First-principles data

When Sb2S2Se (R3m) is calculated with vdW-DF (remark: doubtful), the orientationally averaged effective hole mass (harmonic average) is 0.842 mₑ.

We ran vdW-DF-cx on C4H5N3O2 (P1) (at 2 GPa) and found that its orientationally averaged effective hole mass (harmonic average) is 1.718 mₑ.

When TlInB2O6 (R-3) (-2% biaxial strain in the (11-20) plane) is calculated with r2SCAN meta-GGA, the orientationally averaged effective hole mass (harmonic average) is 1.336 mₑ, the elastic strain energy is 7.151 meV atom⁻¹ and the mean in-plane stress σ∥ (positive = tensile) is -4.991 GPa.

When tetragonal lithium potassium molybdate (KLiMoO4) (I-4) is calculated with HSE03 (remark: doubtful), the orientationally averaged effective hole mass (harmonic average) is 5.588 mₑ.

When CdMg2ZnS4 (P3m1) is calculated with optPBE-vdW, the orientationally averaged effective hole mass (harmonic average) is 0.583 mₑ, the GH is 20.26 GPa, the modulus of elasticity (Hill average) is 54.37 GPa, the single-crystal elastic constant C11 is 84.76 GPa and the single-crystal elastic constant C12 is 45.68 GPa.

When trigonal InGa2Al3P6 (P3m1) is calculated with DFT (PBEsol), the orientationally averaged effective hole mass (harmonic average) is 0.364 mₑ, the GH is 43.62 GPa, the modulus of elasticity (Hill average) is 111.1 GPa, the single-crystal elastic constant C11 is 145.0 GPa and the single-crystal elastic constant C12 is 55.48 GPa.

When tetragonal urea (CH4N2O) (P = 4 GPa) is calculated with r2SCAN+rVV10, the orientationally averaged effective hole mass (harmonic average) is 4.153 mₑ.

When triclinic C5H4N2O3Se2 (P-1) is calculated with HSE06+D3 (remark: doubtful), the orientationally averaged effective hole mass (harmonic average) is 2.979 mₑ.

When SbOBr (P4/nmm) (+1.5% biaxial strain in the (001) plane) is calculated with r2SCAN+D3(BJ), the orientationally averaged effective hole mass (harmonic average) is 0.740 mₑ, the elastic strain energy is 4.543 meV atom⁻¹ and the mean in-plane stress σ∥ (positive = tensile) is 2.465 GPa.

When rhombohedral magnesium cyanamide (MgCN2) (R-3m) (-1% biaxial strain parallel to (11-20)) is calculated with mBJ, the orientationally averaged effective hole mass (harmonic average) is 1.345 mₑ.

When cubic YDS (Y2Si2O7) (Fd-3m) (+0.5% uniaxial strain parallel to [110]) is calculated with mTASK (remark: doubtful), the orientationally averaged effective hole mass (harmonic average) is 1.570 mₑ.

When orthorhombic BeHg2Te3 (Cmc2_1) is calculated with r2SCAN meta-GGA, the orientationally averaged effective hole mass (harmonic average) is 0.171 mₑ and the median energy of optical transitions is 3.404 eV.

We ran HSE06 hybrid DFT on Mg2MnCdSeTe3 (Pm) (remark: not the ground state) and found that its orientationally averaged effective hole mass (harmonic average) is 0.451 mₑ and its highest spin magnetic moment among all atomic sites is 4.514 μ_B.

We ran r2SCAN+D3(BJ) on triclinic P8Se11O (P1) (remark: doubtful) and found that its orientationally averaged effective hole mass (harmonic average) is 1.828 mₑ.

When 15R-silicon carbide is calculated with DFT-LDA, the orientationally averaged effective hole mass (harmonic average) is 0.635 mₑ. Experiment gives SiC (6H, P63mc) a hole mass of 1 m_e (p-type, Hall measurements).

When tetragonal Al7AsSb6 (I-4m2) is calculated with DFT (PBEsol), the orientationally averaged effective hole mass (harmonic average) is 0.184 mₑ.

We ran DFT (PBEsol) on orthorhombic MgTiN2 (Pnma) and found that its orientationally averaged effective hole mass (harmonic average) is 0.399 mₑ.

We ran DFT (PBEsol) on In2Ga3P4Sb (Cm) (on the lattice of In2Al3P4Sb) and found that its orientationally averaged effective hole mass (harmonic average) is 0.117 mₑ.

We ran r2SCAN meta-GGA on Sc4TeSe5 (C2) (+1.2% uniaxial strain along [100]) and found that its orientationally averaged effective hole mass (harmonic average) is 0.397 mₑ, its elastic strain energy is 0.800 meV atom⁻¹ and its uniaxial stress σ (positive in tension) is 0.887 GPa.

When triclinic Mg5CdS2Se4 (P1) is calculated with DFT-LDA, the orientationally averaged effective hole mass (harmonic average) is 0.494 mₑ.

When tetragonal Fr2NiH4 (I4/mmm) (P = 4.5 GPa) is calculated with r2SCAN+rVV10 (remark: doubtful), the orientationally averaged effective hole mass (harmonic average) is 6.115 mₑ.

When tetragonal carbon disulphide (CS2) (P4_2/mnm) (P = 1.5 GPa) is calculated with HISS (remark: doubtful), the orientationally averaged effective hole mass (harmonic average) is 0.746 mₑ.

When orthorhombic K2CdSiTe4 (Fmm2) ((010) plane strained biaxially by +2.25%, remaining dimensions unchanged) is calculated with r2SCAN meta-GGA, the orientationally averaged effective hole mass (harmonic average) is 0.657 mₑ, the elastic strain energy is 5.051 meV atom⁻¹ and the mean in-plane stress σ∥ (positive = tensile) is 1.023 GPa.

When tetragonal NaBrF (I4/mmm) is calculated with WC, the orientationally averaged effective hole mass (harmonic average) is 1.132 mₑ.